Computed values

According to DFT-r2SCAN, dilute-limit H incorporation in Ti<sub>7</sub>TaC<sub>8</sub> in Fm-3m, cubic has a heat of solution of H on C's site of -1.24 eV, a heat of solution of H on C's site at saturation of -0.34 eV and a change of volume by one atom of H on C's site of 1.0 Å³.